(110) surface of tungsten carrying 3.5 F per nm² on the terrace, etch step *WO2F + *F → WO2F2(g) (the W is an adatom, and takes F from the terrace), simulation cell with a 1.13 nm² cross-section parallel to the surface / r2SCAN+rVV10 (remark: not checked against measurements; other bonds change too) / overall reaction energy to the desorbed products: 4.51 eV / energy of reaction to the adsorbed products, desorption energy not included: 0.12 eV / desorption energy (E_des) of the gas-phase product: 4.39 eV
reaction Al(iPr-amd)I* → AlI* + iPr-amd* on Al-terminated θ-CuAl2(001), iPr-amd: N,N'-diisopropylacetamidinate / optB88-vdW//rev-vdW-DF2 (remark: this method puts whole depositions too far uphill) / surface reaction energy ΔE, each adsorbate in its own cell: 0.21 eV
Si(111) with H termination away from the reaction site, reaction Br* + H* → HBr(g) (recombinative desorption) at two neighbouring top atoms (Si-Br and Ge-H), cell cross-section 1.15 nm² parallel to the surface / r2SCAN+rVV10 (remark: not checked against measurements; a state with two lone dangling bonds may have a lower, spin-polarized form) / reaction energy ΔEr to the isolated products: 3.01 eV / E_rxn, adsorbed final state, no desorption: 2.65 eV / E_des of the gaseous product: 0.36 eV
amorphous SiO₂ with 4.1 OH/nm², reaction [C5H9O2]* + Ru(tmm)(CO)3 → [C5H9O2]Ru(tmm)(CO)2* + CO (Ru(tmm)(CO)3 = tricarbonyl(trimethylenemethane)ruthenium) at a full inhibitor layer of pivalic acid (bound by tBuCOOH + OH* → C5H9O2* + H2O; 2.8 per nm²), less one molecule per cell,, cell footprint 1.45 nm² / r2SCAN+rVV10 (remark: not checked against measurements; one patch of a glass that a learned potential made; the slab has a lower form) / ΔEr for forming the adsorbed products from the non-interacting reactants: 0.83 eV / ΔE, separated reactants → separated products: 1.05 eV